Computed values

## gas-phase reaction Ti(SiMe3)(NMe2)3 → Ti(NMe2)3 + SiMe3
ωB97M(2)//PBE0-D3(BJ) results
remark: not checked against measurements
bond dissociation energy at 298 K (as an enthalpy): 242.5 kJ/mol

## abstraction saddle point of the gas-phase reaction Al(C$_{2}$H$_{5}$)$_{3}$ + OH → Al(CH$_{3}$CH)(C$_{2}$H$_{5}$)$_{2}$ + H$_{2}$O, doublet pathway
ωB97X-D3(BJ) results
length of the breaking C–H bond: 1.46 Å
Mayer bond order for the C-H bond being cleaved: 0.40
forming O–H bond length: 1.21 Å
Mayer bond order (MBO) of the O–H bond being formed: 0.47

## polar orthorhombic (Pca21) ZrO2 with Gd on 3.12% of the cation sites, Ga on 3.12% of the cation sites and compensating vacancies on 1.56% of the O sites, stress-free, one quasi-random Zr30GdGaO63 cell
DFT (LDA) results
remark: not checked against measurements
K$_{VRH}$: 220 GPa
Hill-averaged shear modulus: 94 GPa

## SiH$_{3}$(NiPr$_{2}$) adsorbed on the hydroxylated (110) surface of rutile SnO$_{2}$ carrying 4.7 terminal and 4.7 bridging OH per nm², coverage 0.78 per nm², reacted: split into SiC6H16N (on O) and H (on O), 1 Si-H bond opened
RPBE-D3//r²SCAN+rVV10 results
remark: not checked against measurements; electrons probably enter the slab's conduction band, so it's sensitive to the cell and method; depends on the slab's thickness; other products may be lower
reactive chemisorption energy, gas-phase reference (negative = exothermic): -1.45 eV

## gas-phase dissociation IrCp(CO)(PF3) → Ir(CO)(PF3) + Cp
PBE0-D3(BJ)//ωB97X-D3(BJ) results
remark: not checked against measurements
bond dissociation energy (BDE) at 0 K: 4.33 eV

## an isolated pair of neutral Ne and Ti atoms, lowest electronic state found, head-on collision, by centre-of-mass energy
scalar-relativistic LDA results
remark: not checked against measurements
distance of closest approach at 1000 eV: 0.3963 Å
distance of closest approach at 3000 eV: 0.2437 Å

## the gas-phase silylation NiCp2 + SiH4 → Ni(SiH3)Cp + CpH
ωB97X-D3(BJ) results
length of the new nickel–silicon bond in the first reaction product: 2.32 Å
Mayer bond order of the new Ni-Si bond in the first product: 0.95
q$_{Hirshfeld}$(Ni) in product 1: 0.20 e
distance between the newly bonded H and C atoms in the second product: 1.11 Å
Mayer bond order of the new H-C bond in the second product: 0.92

## Mo-Mo contact between bcc (110) faces with interfacial O at 3.6 at/nm², bottom layer named first, in-plane close-packed directions parallel
DFT-PBEsol results
remark: the same calculation in r2SCAN missed its lab check; an idealized interface
work of separation along the weakest cleavage plane: 4.81 J/m2